Within r2SCAN+D3(BJ), β-vanadium(V) oxide (remark: doubtful) is found to have an electron band mass of 1.09 mₑ.
epsilon-tricobalt nitride (-1.5% biaxial strain in the (11-20) plane, other dimensions held) was studied in PBEsol+DMFT, where its largest local d moment surviving at long times in the paramagnet equals 0.465 μ_B, its largest instantaneous d-shell magnetic moment equals 1.536 μ_B and its m*/m$_{band}$ equals 1.949.
Within PET-MAD-S 1.6 (machine-learned potential), triclinic Y$_3$CuSe$_6$ (P$\bar{1}$, triclinic) (+1% uniaxial strain along [001]) is found to have a cell volume per atom of 25.5 Å³ per atom.
orthorhombic Mg$_2$ZnSb$_2$ (Ibam, orthorhombic) was studied in PBEsol, where its cell volume per atom equals 23.3 Å³ per atom.
Within HSE06, cubic BeHg$_3$S$_4$ (P$\bar{4}$3m, cubic) (at 0.5 GPa) is found to have a theoretical lowest direct band-gap energy E$_{dir}$ of 1.552 eV, a hole effective mass (harmonic mean over directions) of 0.855 mₑ and a median ħω of optical transitions of 6.089 eV.
Within r2SCAN-L, tetragonal InBi (indium bismuthide) (P4/nmm, tetragonal) (-2% uniaxial strain along [110]) is found to have a uniaxial tensile stress (negative in compression) of -0.670 GPa.
Within WC, monoclinic Ti$_4$Si$_3$Ge (P2/m, monoclinic) is found to have a theoretical band-gap energy of 0.00 eV.
Within PBEsol+D3(BJ), antifluorite magnesium silicide (+2.4% uniaxial strain along [111], other dimensions held) (remark: doubtful: the gap is so narrow that the bands may be crossed or inverted) is found to have a theoretical band-gap energy of 0.12 eV. Measurements on unstrained Mg2Si (cubic, Fm-3m) find a band gap of 0.77 eV.
Within r2SCAN, tetragonal VFe$_2$ (I4/mmm, tetragonal) (remark: doubtful) is found to have a magnetic moment of 1.12 μB per atom.
Within PET-OMat-S (machine-learned potential), Zr3VSe8 (R-3m) (remark: doubtful: it includes the strain energy of another functional's geometry) is found to have a formation energy of -1.13 eV/atom.
Within PBEsol, tetragonal Hf$_4$Fe$_2$IrRh (P4/mmm, tetragonal) is found to have a cell volume per atom of 16.0 Å³ per atom.
tetragonal LaAu$_6$Si$_2$ (P4/mmm, tetragonal) (+0.8% biaxial strain in the (001) plane) was studied in CHGNet 0.3.0 (machine-learned potential), where its ΔE vs. the undeformed cell equals 0.254 meV per atom and its average in-plane normal stress (+ tensile, − compressive) equals 0.251 GPa.